| Formula | Space group | Method | Result |
|---|---|---|---|
| ordered Ti₂CoAl₂.₅Ga₀.₅ | I4/mmm | DFT (r2SCAN) | net spin moment 0.1 μB per atom |
| Ba₅OSSb₂ | P4/mmm | DFT (PBEsol) | harmonic average of the effective mass of holes over crystal directions 0.211 mₑ; shear modulus (VRH average) 22.05 GPa; Young's modulus E in the Hill approximation 55.56 GPa; second-order elastic constant C11 73.72 GPa; second-order elastic constant C12 19.52 GPa |